RPBE//rev-vdW-DF2 run on elementary step *Al(CH3) + *H → *Al + *CH4 on the Al-terminated (100) surface of NiAl (remark: this method puts whole depositions too far uphill) finished: energy of reaction with all species adsorbed separately = 0.41 eV
DFT-r2SCAN run on ZB indium monophosphide, H_i–Si_In, charge 0, C3v symmetry, local vibrational mode: the 3rd highest of 7, 2-fold degenerate finished: mode kinetic energy fraction on the defect Si = 0.59, largest single-atom fractional contribution to the mode kinetic energy among the 3 P neighbors 2.31 Å away from the Si of the defect = 0.13, squared amplitude of the normalized mass-weighted eigenvector on a P atom 2.31 Å from the defect Si, 2nd largest of 3 such values = 0.13, kinetic energy fraction of the mode localised on the 3rd largest contributor of the 3 P neighbours at 2.31 Å from the defect Si = 0.13
DFT-HSE06 run on monoclinic ZrO2 (space group P21/c), Cl on O's site next to Mg on Zr's site, charge -2, spin 1/2, on the O site with 3 Zr at a mean 2.09 Å, about C1 symmetry, nucleus: Zr with 7 O at 2.05 to 2.29 Å, 3.29 Å from the atom with the most spin (remark: hardly checked against measurements for such a metal; much of the isotropic part may be the PAW potential's error; the isotropic part is numerically unsure by about 3 MHz; the orbital term is left out, and may be large; the isotropic part lacks core polarization) finished: ⁹¹Zr principal hyperfine coupling constant of smallest magnitude = 4.70 MHz, intermediate-magnitude principal value of the ⁹¹Zr hyperfine tensor = 7.08 MHz, largest-magnitude principal value of the ⁹¹Zr hyperfine tensor = 8.86 MHz
PBEsol (partly with r2SCAN force constants) + T-matrix and Boltzmann transport run on rhombohedral IGZO (ZnInGaO4) (space group R3m, no. 160), point defect Mn_Ga, ordered model, neutral, 4 unpaired electrons, 1e20 defects/cm³, 300 K, relaxation-time approximation (remark: the same calculation in r2SCAN missed its lab check; leaves out scattering by the defect's spin or reorientation; the real, disordered material conducts heat much less well) finished: phonon frequency at 50% cumulative lattice thermal conductivity = 1.7 THz, phonon MFP Λ at κ_cum/κL = 50% = 160 nm